Simulation summary

## tetragonal Ti<sub>2</sub>ZrHfAs<sub>2</sub> (I4mm, tetragonal), P = 10 GPa
DFT-r2SCAN results
lowest optical phonon at the zone centre (negative if imaginary): 112.8 cm⁻¹

## triclinic LaTeO<sub>3</sub>F (P-1, triclinic)
DFT-r2SCAN results
lowest optical phonon at the zone centre (negative if imaginary): 38.18 cm⁻¹
mean electronic relative permittivity: 3.072
long-wavelength refractive index (mean over directions): 1.753

## BeZnTe2 (R3m), +1.5% biaxial strain in the (0001) plane
DFT-PBEsol results
lowest optical phonon at the zone centre (negative if imaginary): 52.81 cm⁻¹
mean lattice thermal conductivity at 300 K: 20.60 W/(m K)
lattice thermal conductivity across the c axis at 300 K: 21.43 W/(m K)
lattice thermal conductivity along the c axis at 300 K: 18.94 W/(m K)
mean lattice thermal conductivity at 300 K with a single isotope of each element: 22.11 W/(m K)

## MnAl3 (Pm-3m), at 12 GPa
MACE-MPA-0 (machine-learned potential) results
lowest optical phonon at the zone centre (negative if imaginary): 185.3 cm⁻¹

## tetragonal YTeBr (P4/nmm, tetragonal)
PET-OMat-S+D3(BJ) (machine-learned potential) results
lowest optical phonon at the zone centre (negative if imaginary): 72.33 cm⁻¹
mean lattice thermal conductivity at 300 K: 2.277 W/(m K)
lattice thermal conductivity across the c axis at 300 K: 2.501 W/(m K)
lattice thermal conductivity along the c axis at 300 K: 1.829 W/(m K)
mean lattice thermal conductivity at 300 K with a single isotope of each element: 2.289 W/(m K)

## La2ZnSi (Fm-3m)
optB88-vdW results
lowest optical phonon at the zone centre (negative if imaginary): 107.8 cm⁻¹

## 2H-Au
BLYP results
lowest optical phonon at the zone centre (negative if imaginary): 17.84 cm⁻¹

## L12 AlNi<sub>3</sub>, -0.8% equibiaxial strain in (001)
EAM (force field) results
lowest optical phonon at the zone centre (negative if imaginary): 214.9 cm⁻¹

## MoCo2 (Immm), +1% biaxial strain in the (001) plane
DFT-r2SCAN results
lowest optical phonon at the zone centre (negative if imaginary): 150.8 cm⁻¹

## monoclinic La<sub>2</sub>Y<sub>2</sub>PSbBi<sub>2</sub> (P2/m, monoclinic), -1.2% equibiaxial strain in (100)
DFT-r2SCAN results
lowest optical phonon at the zone centre (negative if imaginary): 55.56 cm⁻¹

## monoclinic MgCa<sub>3</sub>BaTe<sub>5</sub> (Cm, monoclinic)
PET-OMAD-S+D3(BJ) (machine-learned potential) results
lowest optical phonon at the zone centre (negative if imaginary): 51.88 cm⁻¹

## hexagonal LaFBr<sub>2</sub> (P6<sub>3</sub>/mmc, hexagonal), uniaxial ε_[11-20] = +1.5%, ε<sub>⊥</sub> = 0
HSE06+D3 results
lowest optical phonon at the zone centre (negative if imaginary): 11.02 cm⁻¹

## orthorhombic Ni<sub>5</sub>Mo (Cmmm, orthorhombic), P = 8 GPa
DFT-PBEsol results
lowest optical phonon at the zone centre (negative if imaginary): 181.7 cm⁻¹

## GaNaTe₂ (I4/mcm)
DFT-PBEsol results
lowest optical phonon at the zone centre (negative if imaginary): 60.68 cm⁻¹

## monoclinic GaIn<sub>3</sub>Ca<sub>2</sub>Te<sub>8</sub> (Pm, monoclinic), +2.4% equibiaxial strain in (010)
PET-OMat-S (machine-learned potential) results
lowest optical phonon at the zone centre (negative if imaginary): 18.61 cm⁻¹

## tetragonal CoNbSi (P4/nmm, tetragonal)
DFT-PBEsol results
lowest optical phonon at the zone centre (negative if imaginary): 155.4 cm⁻¹
resistivity from phonons at 300 K (in the basal plane): 20.97 μΩ cm
resistivity from phonons at 300 K (along c): 30.23 μΩ cm
electron-phonon coupling constant λ: 0.156
electrons' mean free path at 300 K: 10.08 nm

## rhombohedral BaCsF<sub>3</sub> (R3c, rhombohedral)
DFT-PBEsol results
lowest optical phonon at the zone centre (negative if imaginary): 51.73 cm⁻¹
mean electronic relative permittivity: 2.291
long-wavelength refractive index (mean over directions): 1.513
birefringence (extraordinary less ordinary index): -0.009

## rhombohedral InY<sub>2</sub>N (R-3m, rhombohedral)
SevenNet-l3i5 (machine-learned potential) results
lowest optical phonon at the zone centre (negative if imaginary): 78.42 cm⁻¹

## trigonal LaMg<sub>2</sub>S<sub>3</sub> (P-3m1, trigonal)
PET-OMat-S (machine-learned potential) results
lowest optical phonon at the zone centre (negative if imaginary): 97.33 cm⁻¹

## rhombohedral F (R-3m, rhombohedral)
rVV10 results
lowest optical phonon at the zone centre (negative if imaginary): 58.49 cm⁻¹

## pyrochlore Ta<sub>2</sub>Cd<sub>2</sub>O<sub>7</sub>
DFT-PBEsol results
lowest optical phonon at the zone centre (negative if imaginary): 36.44 cm⁻¹
mean electronic relative permittivity: 5.820
long-wavelength refractive index (mean over directions): 2.413
birefringence (extraordinary less ordinary index): 0.000

## tetragonal Pt<sub>5</sub>AlP (P4/mmm, tetragonal)
DFT-HSE06 results
lowest optical phonon at the zone centre (negative if imaginary): 66.28 cm⁻¹

## trigonal AlAgSe<sub>2</sub> (P3m1, trigonal), uniaxially strained by -1.5% along [1-100]
DFT-r2SCAN results
lowest optical phonon at the zone centre (negative if imaginary): 40.11 cm⁻¹

## V4S3O3 (C2)
PET-OMat-S (machine-learned potential) results
lowest optical phonon at the zone centre (negative if imaginary): -32.15 cm⁻¹